Calculated properties

r2SCAN with semicore states run on amorphous-phase InGaZnO4, Zn atom (bonded to 4 O at 1.91 to 2.07 Å), defect-free, melt-quenched sample 1 (remark: such values missed their lab check; a learned potential made the glass) finished: ⁶⁷Zn NQCC (C_Q) = 15.5 MHz